Computed values

We ran DFT (r2SCAN) on Ti4IrAg [P4/mmm] and found that its Ti–Ir nearest-neighbor distance is 2.68 Å, its distance between nearest titanium atoms is 2.79 Å and its Ti–Ag nearest-neighbor distance is 2.90 Å.

We ran DFT (r2SCAN) on LaZrSn [I4/mmm, #139] and found that its Zr–Sn nearest-neighbor distance is 3.09 Å and its La–Sn nearest-neighbor distance is 3.32 Å.

When YTaB4 [P6/mmm, #191] is calculated with DFT (r2SCAN), the distance between nearest boron atoms is 1.81 Å, the Ta–B nearest-neighbor distance is 2.45 Å and the Y–B nearest-neighbor distance is 2.68 Å.

We ran r²SCAN+rVV10 on K2AcNpTe4 [P2/m, #10] and found that its Np–Te nearest-neighbor distance is 3.20 Å, its Ac–Te nearest-neighbor distance is 3.31 Å and its K–Te nearest-neighbor distance is 3.48 Å.

We ran DFT (r2SCAN) on BaBi4Ti4O15 [I4/mmm] and found that its Ti–O nearest-neighbor distance is 1.77 Å, its Bi–O nearest-neighbor distance is 2.30 Å and its Ba–O nearest-neighbor distance is 2.73 Å.

When ZrCuZn [P-6m2, #187] is calculated with DFT (r2SCAN), the Cu–Zn nearest-neighbor distance is 2.52 Å and the distance between nearest zirconium atoms is 2.88 Å.

We ran DFT (r2SCAN) on BaLa2Ru [R3m, #160] and found that its La–Ru nearest-neighbor distance is 2.85 Å and its Ba–La nearest-neighbor distance is 4.23 Å.

We ran DFT (r2SCAN) on CoPt15Zn4 [P4/mmm, #123] and found that its Co–Pt nearest-neighbor distance is 2.73 Å, its distance between nearest platinum atoms is 2.73 Å and its Pt–Zn nearest-neighbor distance is 2.74 Å.

We ran r²SCAN+rVV10 on SrPdSnSb [Cmcm] and found that its Pd–Sb nearest-neighbor distance is 2.60 Å, its Pd–Sn nearest-neighbor distance is 2.70 Å and its Sr–Sb nearest-neighbor distance is 3.51 Å.

When TlInCl2 [Amm2] is calculated with r²SCAN+rVV10, the In–Cl nearest-neighbor distance is 2.70 Å and the Tl–Cl nearest-neighbor distance is 3.08 Å.

When Y2Co2Al [Immm] is calculated with DFT (r2SCAN), the distance between nearest cobalt atoms is 2.39 Å, the Co–Al nearest-neighbor distance is 2.53 Å and the Y–Co nearest-neighbor distance is 2.99 Å.

When zinc hexathiohypodiphosphate [R-3, #148] is calculated with r²SCAN+rVV10, the P–S nearest-neighbor distance is 2.03 Å and the Zn–S nearest-neighbor distance is 2.55 Å.

We ran r²SCAN+rVV10 on Li2AgLaBr6 [R3] and found that its Li–Br nearest-neighbor distance is 2.65 Å, its Ag–Br nearest-neighbor distance is 2.77 Å and its La–Br nearest-neighbor distance is 2.91 Å.

We ran DFT (r2SCAN) on Ti2NiSb [P21/m] and found that its Ti–Ni nearest-neighbor distance is 2.42 Å and its Ni–Sb nearest-neighbor distance is 2.56 Å.

When tetrathallium mercury hexaiodide [P4/mnc, #128] is calculated with r²SCAN+rVV10, the Hg–I nearest-neighbor distance is 2.71 Å and the Tl–I nearest-neighbor distance is 3.48 Å.

When Cs2Au3Sb4 [Fmmm] is calculated with r²SCAN+rVV10, the Au–Sb nearest-neighbor distance is 2.68 Å and the distance between nearest cesium atoms is 3.71 Å.

We ran DFT (r2SCAN) on Cs3NpF7 [Cm, #8] and found that its Np–F nearest-neighbor distance is 2.21 Å and its Cs–F nearest-neighbor distance is 2.90 Å.

We ran DFT (r2SCAN) on Mg4RuGa5 [I4mm, #107] and found that its Ru–Ga nearest-neighbor distance is 2.30 Å and its Mg–Ga nearest-neighbor distance is 2.85 Å.

We ran r²SCAN+rVV10 on C18H19NO2 [P-1, #2] and found that its C–H nearest-neighbor distance is 1.08 Å, its C–O nearest-neighbor distance is 1.22 Å, its distance between nearest carbon atoms is 1.39 Å and its C–N nearest-neighbor distance is 1.40 Å.

When C28H37N3O9 [P1, #1] is calculated with r²SCAN+rVV10, the H–O nearest-neighbor distance is 0.97 Å, the H–N nearest-neighbor distance is 1.01 Å, the C–H nearest-neighbor distance is 1.08 Å, the C–O nearest-neighbor distance is 1.22 Å, the C–N nearest-neighbor distance is 1.34 Å and the distance between nearest carbon atoms is 1.38 Å.

When Mg2Rh5SnB2 [P4/mbm] is calculated with DFT (r2SCAN), the Rh–B nearest-neighbor distance is 2.15 Å, the Rh–Sn nearest-neighbor distance is 2.67 Å and the Mg–B nearest-neighbor distance is 2.73 Å.

We ran r²SCAN+rVV10 on CsCuInCl6 [C2, #5] and found that its Cu–Cl nearest-neighbor distance is 2.29 Å, its In–Cl nearest-neighbor distance is 2.45 Å and its Cs–Cl nearest-neighbor distance is 3.39 Å.

We ran DFT (r2SCAN) on Mg4AgIn3 [P4/mmm, #123] and found that its Mg–Ag nearest-neighbor distance is 2.85 Å and its Mg–In nearest-neighbor distance is 3.15 Å.

We ran DFT (r2SCAN) on CaYGa2 [Fm-3m] and found that its Ca–Ga nearest-neighbor distance is 3.12 Å and its Y–Ga nearest-neighbor distance is 3.12 Å.